formula & symmetry & system & theory & remark & result \\
\hline
wurtzite aluminium nitride & P6_3mc & Zn-Hf pair (Zn_Al–Hf_Al), charge +1, spin 1/2, about Cs symmetry, nucleus: Al with 4 N at 1.87 to 1.90 Å, 1.9 Å from the atom with the most spin, mean of 2 alike & hybrid DFT (HSE06) & - & ²⁷Al quadrupolar coupling constant 4.94 MHz; asymmetry parameter η 0.44; N↑ − N↓ in the atom's Voronoi cell -0.003 electrons; net s-electron spin within the atom's projector augmented-wave sphere -0.003 electrons; site-projected net spin of p character (PAW sphere) -0.004 electrons; d-projected spin magnetization within the atom's PAW sphere 0.003 electrons \\
alpha-Al2O3 & R-3c & Hg on Al's site, charge +1, spin 1, about C3 symmetry, nucleus: Al with 6 O at 1.84 to 1.98 Å, 3.27 Å from the atom with the most spin, mean of 3 alike & r2SCAN on HSE06 geometries & - & ²⁷Al quadrupolar coupling constant 2.56 MHz; N↑ − N↓ in the atom's Voronoi cell -0.001 electrons \\
h-BN & P63/mmc & Al on B's site next to O on N's site, at the measured lattice, charge 0, spin 1/2, about Cs symmetry, nucleus: Al with 3 N at 1.78 to 2.26 Å and 1 O at 1.88 Å, part of the defect, 2.34 Å from the atom with the most spin & hybrid DFT (HSE06) & - & ²⁷Al quadrupolar coupling constant 18.3 MHz; asymmetry parameter η 0.03; N↑ − N↓ in the atom's Voronoi cell 0.264 electrons; net s-electron spin within the atom's projector augmented-wave sphere 0.056 electrons; site-projected net spin of p character (PAW sphere) 0.074 electrons; d-projected spin magnetization within the atom's PAW sphere 0.013 electrons \\
rutile SnO2 & P42/mnm & Al on Sn's site next to Al on Sn's site, charge 0, spin 1, about C1 symmetry, nucleus: Al with 6 O at 1.84 to 2.12 Å, part of the defect, 2.12 Å from the atom with the most spin & PBEsol on HSE06 geometries & not a gapped ground state in this method; the sign means little, as η is near 1 & ²⁷Al quadrupolar coupling constant 3.48 MHz \\